Computed values

monoclinic In$_{3}$PAsSb (Cm) ((001) in-plane biaxial strain of -2.4%) was studied in PBEsol, where its strain-induced change in total energy equals 9.238 meV/atom and its average in-plane stress (tensile positive) equals -2.107 GPa.
Within r2SCAN+rVV10, trigonal Ga$_{2}$NP (P3m1) ((0001) in-plane biaxial strain of +3%) (remark: doubtful: it includes the strain energy of another functional's geometry) is found to have a strain-induced change in total energy of 38.97 meV/atom.
cuprite (Cu$_{2}$O) ((111) in-plane biaxial strain of +3%, no out-of-plane cell relaxation) was studied in r²SCAN (remark: doubtful: it includes the strain energy of another functional's geometry), where its strain-induced change in total energy equals 32.44 meV/atom.
Within MACE-MPA-0+D3(BJ) (machine-learned potential), K4PtNiH4 (P4/mmm) (-3% uniaxial strain along [110], other dimensions held) is found to have a strain-induced change in total energy of 2.107 meV/atom and a uniaxial stress σ (positive in tension) of -1.178 GPa.
Tl2SnCl6 (Fm-3m) (-1.2% biaxial strain in the (001) plane) was studied in LDA, where its strain-induced change in total energy equals 1.152 meV/atom and its average in-plane stress (tensile positive) equals -0.661 GPa.
Within PBE, tetragonal ZnMg$_{2}$O$_{3}$ (I4/mmm) ((001) in-plane biaxial strain of +0.75%) is found to have a strain-induced change in total energy of 0.670 meV/atom and an average in-plane stress (tensile positive) of 1.924 GPa.
rhombohedral ordered Ge$_{0.2}$Si$_{0.8}$ (R$\bar{3}$m) ([1$\bar{1}$00] axis strained uniaxially by +0.75%) was studied in Tersoff (force field), where its strain-induced change in total energy equals 0.525 meV/atom and its uniaxial stress σ (positive in tension) equals 1.077 GPa.
orthorhombic Zn$_{2}$MgO$_{3}$ (Imm2) (+2.4% strain along [001], no Poisson relaxation) was studied in vdW-DF2, where its strain-induced change in total energy equals 3.039 meV/atom and its uniaxial stress σ (positive in tension) equals 3.103 GPa.
Within RPBE, GaCsS$_{2}$-mC16 ((001) in-plane biaxial strain of +1.2%) is found to have a strain-induced change in total energy of 0.524 meV/atom and an average in-plane stress (tensile positive) of 0.183 GPa.
Within PBEsol, monoclinic ordered K$_{0.5}$Li$_{0.5}$TaO$_{3}$ (C2) ((010) in-plane biaxial strain of +1%) is found to have a strain-induced change in total energy of 0.967 meV/atom and an average in-plane stress (tensile positive) of 1.379 GPa.
Within PBEsol, antifluorite Na2Se (Fm-3m) (+2% uniaxial strain along [001]) is found to have a strain-induced change in total energy of 1.179 meV/atom and a uniaxial stress σ (positive in tension) of 0.776 GPa.
Within GFN1-xTB (tight binding), trigonal Ga$_{3}$PAs$_{2}$ (P3m1) ([1$\bar{1}$00] axis strained uniaxially by -2%) is found to have a strain-induced change in total energy of 2.655 meV/atom and a uniaxial stress σ (positive in tension) of -1.831 GPa.
Mg2ScGa3O8 (Cm) (-0.75% biaxial strain in the (001) plane) was studied in PBE, where its strain-induced change in total energy equals 0.894 meV/atom and its average in-plane stress (tensile positive) equals -1.531 GPa.
forsterite (Mg$_{2}$SiO$_{4}$) (Pnma) ([100] axis strained uniaxially by +1.5%) was studied in PET-MAD-S 1.6 (machine-learned potential), where its strain-induced change in total energy equals 1.212 meV/atom and its uniaxial stress σ (positive in tension) equals 2.483 GPa.
Within r²SCAN, sylvanite (AgAuTe$_{4}$) ([010] axis strained uniaxially by +0.75%) is found to have a strain-induced change in total energy of 0.118 meV/atom and a uniaxial stress σ (positive in tension) of 0.167 GPa.
orthorhombic Hf$_{2}$K$_{2}$O$_{5}$ (Pnna) ((001) in-plane biaxial strain of -0.75%) was studied in PBEsol, where its strain-induced change in total energy equals 1.281 meV/atom and its average in-plane stress (tensile positive) equals -1.671 GPa.
rhombohedral Sn$_{2}$NaAs$_{2}$ (R$\bar{3}$m) ((0001) in-plane biaxial strain of +1%) was studied in PET-OMat-S (machine-learned potential), where its strain-induced change in total energy equals 1.699 meV/atom and its average in-plane stress (tensile positive) equals 1.010 GPa.
orthorhombic CuYLaO$_{4}$ (Aem2) ((010) in-plane biaxial strain of -1.2%) was studied in MACE-MPA-0 (machine-learned potential), where its strain-induced change in total energy equals 2.732 meV/atom and its average in-plane stress (tensile positive) equals -2.767 GPa.
A sheet of Zr2Sn2SSe7 (+2.4% uniaxial strain in its plane, at right angles to a shortest lattice vector) was studied in PET-MAD-S 1.6 (machine-learned potential), where its strain-induced change in total energy equals 3.765 meV/atom and its 2D uniaxial stress σ (positive in tension) equals 1.208 N/m.
half-Heusler SnPtTi ((001) in-plane biaxial strain of +3%) was studied in PBE, where its strain-induced change in total energy equals 19.46 meV/atom and its average in-plane stress (tensile positive) equals 5.360 GPa.
Ti2TaWCo8 (R3m) (+2% biaxial strain in the (0001) plane, other dimensions held) was studied in PBE (remark: doubtful), where its strain-induced change in total energy equals 14.77 meV/atom.
TaNb3P4 (Pm) (+0.5% uniaxial strain along [001]) was studied in PET-OMAD-S (machine-learned potential), where its strain-induced change in total energy equals 0.194 meV/atom and its uniaxial stress σ (positive in tension) equals 0.703 GPa.
Within MACE-MPA-0 (machine-learned potential), tetragonal AlTlNi$_{6}$N$_{2}$ (P4/mmm) ((001) in-plane biaxial strain of +2.25%) is found to have a strain-induced change in total energy of 8.383 meV/atom and an average in-plane stress (tensile positive) of 5.104 GPa.
SrH4O3 (Pmc21) (+1.6% biaxial strain in the (100) plane, other dimensions held) was studied in PBE+D3(BJ), where its strain-induced change in total energy equals 0.899 meV/atom and its average in-plane stress (tensile positive) equals 1.504 GPa.
Within MACE-MPA-0 (machine-learned potential), monoclinic Pd$_{2}$RhIr (C2/m) ([001] axis strained uniaxially by -2%) is found to have a strain-induced change in total energy of 5.783 meV/atom and a uniaxial stress σ (positive in tension) of -6.338 GPa.
orthorhombic HgCd$_{2}$S$_{3}$ (Imm2) ((001) in-plane biaxial strain of -0.75%) was studied in PBEsol, where its strain-induced change in total energy equals 0.413 meV/atom and its average in-plane stress (tensile positive) equals -0.355 GPa.
zincochromite (Cr$_{2}$ZnO$_{4}$) ((001) in-plane biaxial strain of +2.4%) was studied in PBE (remark: not the ground state; doubtful: it includes the strain energy of another functional's geometry), where its strain-induced change in total energy equals -0.836 meV/atom.
Within Stillinger-Weber (force field), trigonal ordered HgS$_{0.5}$Te$_{0.5}$ (P3m1) ((0001) in-plane biaxial strain of +1%, no out-of-plane cell relaxation) is found to have a strain-induced change in total energy of 1.906 meV/atom and an average in-plane stress (tensile positive) of 1.068 GPa.
Within r²SCAN, tetragonal NbAs (I4$_{1}$md) ((001) in-plane biaxial strain of +2.4%) is found to have a strain-induced change in total energy of 18.38 meV/atom and an average in-plane stress (tensile positive) of 7.056 GPa.
ScGe2SbTe5 (P3m1) (-3% biaxial strain in the (0001) plane) was studied in rev-vdW-DF2, where its strain-induced change in total energy equals 14.63 meV/atom and its average in-plane stress (tensile positive) equals -2.738 GPa.
MgZnO2 (P3m1) (-1% uniaxial strain along [0001]) was studied in PBEsol, where its strain-induced change in total energy equals 0.491 meV/atom and its uniaxial stress σ (positive in tension) equals -0.998 GPa.
Within PBE, CrFe3O6 (R3) (+2% biaxial strain in the (0001) plane, other dimensions held) (remark: doubtful) is found to have a strain-induced change in total energy of 10.65 meV/atom.